Computed values

YScNpO6 (space group P-31c)
functional: r2SCAN shifted to the HSE06 gap
E$_{onset}$ (direct absorption, α = 1/μm): 3.92 eV
calculated E$_{onset}$ − E$_g$: 0.06 eV
E$_{onset}$ (direct absorption, α = 10/μm): 4.85 eV
α$_{dir}$(589 nm): 0.00 per μm
ideal solar cell efficiency η (thickness L = 0.5 μm, direct absorption): 0.1 %

SrCo$_2$F$_6$ (space group No. 162)
functional: r2SCAN+U shifted to the HSE06 gap
E$_{onset}$ (direct absorption, α = 1/μm): 5.14 eV
calculated E$_{onset}$ − E$_g$: 0.06 eV
E$_{onset}$ (direct absorption, α = 10/μm): 7.97 eV
α$_{dir}$(589 nm): 0.00 per μm
ideal solar cell efficiency η (thickness L = 0.5 μm, direct absorption): 0.0 %

Fr$_2$Be$_3$S$_4$ (space group No. 72)
functional: r2SCAN shifted to the HSE06 gap
E$_{onset}$ (direct absorption, α = 1/μm): 4.60 eV
calculated E$_{onset}$ − E$_g$: 0.70 eV
E$_{onset}$ (direct absorption, α = 10/μm): 5.56 eV
α$_{dir}$(589 nm): 0.00 per μm
ideal solar cell efficiency η (thickness L = 0.5 μm, direct absorption): 0.0 %

Ga$_2$VBr$_2$Cl$_6$ (space group No. 147)
functional: r2SCAN+U+rVV10 shifted to the HSE06 gap
E$_{onset}$ (direct absorption, α = 1/μm): 4.30 eV
calculated E$_{onset}$ − E$_g$: 0.16 eV
E$_{onset}$ (direct absorption, α = 10/μm): 6.27 eV
α$_{dir}$(589 nm): 0.00 per μm
ideal solar cell efficiency η (thickness L = 0.5 μm, direct absorption): 0.0 %

CdReO$_4$I (space group No. 12)
functional: r2SCAN shifted to the HSE06 gap
E$_{onset}$ (direct absorption, α = 1/μm): 3.23 eV
calculated E$_{onset}$ − E$_g$: 0.24 eV
E$_{onset}$ (direct absorption, α = 10/μm): 4.39 eV
α$_{dir}$(589 nm): 0.00 per μm
ideal solar cell efficiency η (thickness L = 0.5 μm, direct absorption): 2.9 %

Pb$_2$(BO$_3$)F (space group No. 176)
functional: r2SCAN shifted to the HSE06 gap
E$_{onset}$ (direct absorption, α = 1/μm): 4.47 eV
calculated E$_{onset}$ − E$_g$: 0.03 eV
E$_{onset}$ (direct absorption, α = 10/μm): 4.77 eV
α$_{dir}$(589 nm): 0.00 per μm
ideal solar cell efficiency η (thickness L = 0.5 μm, direct absorption): 0.0 %

SrMgSn(PO$_4$)$_2$ (space group No. 2)
functional: r2SCAN shifted to the HSE06 gap
E$_{onset}$ (direct absorption, α = 1/μm): 4.63 eV
calculated E$_{onset}$ − E$_g$: 0.00 eV
E$_{onset}$ (direct absorption, α = 10/μm): 4.65 eV
α$_{dir}$(589 nm): 0.00 per μm
ideal solar cell efficiency η (thickness L = 0.5 μm, direct absorption): 0.0 %

olivine-type lithium cobalt arsenate
functional: r2SCAN+U shifted to the HSE06 gap
E$_{onset}$ (direct absorption, α = 1/μm): 4.92 eV
calculated E$_{onset}$ − E$_g$: 0.98 eV
E$_{onset}$ (direct absorption, α = 10/μm): 5.63 eV
α$_{dir}$(589 nm): 0.00 per μm
ideal solar cell efficiency η (thickness L = 0.5 μm, direct absorption): 0.0 %

K$_2$Y$_2$NpS$_6$ (space group No. 12)
functional: r2SCAN+rVV10 shifted to the HSE06 gap
E$_{onset}$ (direct absorption, α = 1/μm): 3.24 eV
calculated E$_{onset}$ − E$_g$: 0.19 eV
E$_{onset}$ (direct absorption, α = 10/μm): 4.05 eV
α$_{dir}$(589 nm): 0.00 per μm
ideal solar cell efficiency η (thickness L = 0.5 μm, direct absorption): 1.6 %

Na2Mg2(C2O4)3·2H2O (space group P21/c)
functional: r2SCAN+rVV10 shifted to the HSE06 gap
E$_{onset}$ (direct absorption, α = 1/μm): 5.63 eV
calculated E$_{onset}$ − E$_g$: 0.13 eV
E$_{onset}$ (direct absorption, α = 10/μm): 6.66 eV
α$_{dir}$(589 nm): 0.00 per μm
ideal solar cell efficiency η (thickness L = 0.5 μm, direct absorption): 0.0 %

NaBiMnF$_6$ (space group No. 163)
functional: r2SCAN+U shifted to the HSE06 gap
E$_{onset}$ (direct absorption, α = 1/μm): 5.16 eV
calculated E$_{onset}$ − E$_g$: 0.38 eV
E$_{onset}$ (direct absorption, α = 10/μm): 5.43 eV
α$_{dir}$(589 nm): 0.00 per μm
ideal solar cell efficiency η (thickness L = 0.5 μm, direct absorption): 0.0 %

C$_{26}$H$_{38}$N$_4$O$_8$P$_2$ (space group No. 2)
functional: r2SCAN+rVV10 shifted to the HSE06 gap
E$_{onset}$ (direct absorption, α = 1/μm): 3.82 eV
calculated E$_{onset}$ − E$_g$: 0.07 eV
E$_{onset}$ (direct absorption, α = 10/μm): 3.86 eV
α$_{dir}$(589 nm): 0.00 per μm
ideal solar cell efficiency η (thickness L = 0.5 μm, direct absorption): 0.2 %